Calculated properties

* SnSi5 (Cmc21), Ga substituting for Si (site 2 of 5), 1 in 30: r2SCAN meta-GGA DOS within ~0.4 eV of EF 0.072 states/eV per atom
* Pt3Se8Ti (P-3m1), neutral point defect V_Se (site 3 of 4), supercell size: 36 atoms: GFN1-xTB (tight binding) DOS within ~0.4 eV of EF 0.671 states/eV per atom
* Sc6Se2S3 (C2/m): r2SCAN+SOC DOS within ~0.4 eV of EF 0.518 states/eV per atom
* NiCo2Se4 (I41/amd), Sb substituting for Se, 1 in 16: DFT (PBEsol) DOS within ~0.4 eV of EF 0.534 states/eV per atom
* Co2LaPSi (I4mm): DFT (PBEsol) DOS within ~0.4 eV of EF 0.719 states/eV per atom, spin polarisation near the Fermi level 16.61 %, largest atomic spin magnetic moment 0.562 Bohr magnetons
* IrMgO6Zn2 (R3), neutral point defect Li_i, supercell size: 40 atoms: r2SCAN meta-GGA DOS within ~0.4 eV of EF 0.538 states/eV per atom
* C7Nb3Ta2Ti2 (Cm): DFT-LDA DOS within ~0.4 eV of EF 0.336 states/eV per atom
* CoMnRhZn (F-43m): optPBE-vdW DOS within ~0.4 eV of EF 1.111 states/eV per atom, spin polarisation near the Fermi level 38.41 %, largest atomic spin magnetic moment 2.863 Bohr magnetons